PW6B95-D3(BJ)//ωB97X-D3(BJ) predicts that the gas-phase abstraction Sb(N(CH3)2)3 + Cl → Sb(CH3NCH2)(N(CH3)2)2 + HCl has a reaction enthalpy at 298 K of -60.2 kJ/mol.
PBE0-D3(BJ)//ωB97X-D3(BJ) predicts that MoHF5 + H2 → MoH2F4 + HF (gas-phase protonolysis) (remark: the same calculation in ωB97M-V missed its lab check on transition metals' reaction enthalpies; a species has a lower, rearranged form) has a reaction enthalpy at 298 K of 38.8 kJ/mol.
ωB97M-V//ωB97X-D3(BJ) predicts that In(CH3)3 + CH3SH → In(CH3S)(CH3)2 + CH4 (gas-phase protonolysis) has a reaction enthalpy at 298 K of -113.4 kJ/mol, a Gibbs energy of reaction at 100 °C and 1 bar of -102.3 kJ/mol, a Gibbs energy of reaction at 200 °C and 1 bar of -98.9 kJ/mol, a Gibbs energy of reaction at 300 °C and 1 bar of -95.4 kJ/mol and a Gibbs energy of reaction at 400 °C and 1 bar of -91.8 kJ/mol.
CCSD(T)//ωB97X-D3(BJ) predicts that the bimolecular gas-phase insertion step SiHCl + Al(CH3)3 → Al(SiHClCH3)(CH3)2 (remark: an atom bridges the metal and another atom in the product) has a reaction enthalpy at 298 K of -185.7 kJ/mol.